Simulation summary

Crystal  Symmetry  System  Theory  Remark  Result
O₄PRb₂Tl  #44  at the lattice parameters of K₂TlPO₄  DFT-r2SCAN  -  lowest zone-centre optic mode frequency (negative when imaginary) 44.95 cm-1; mean clamped-ion dielectric constant 3.173; mean long-wavelength refractive index 1.781
FeGa intermetallic  #63  -  vdW-DF2  not the ground state  lowest zone-centre optic mode frequency (negative when imaginary) 68.56 cm-1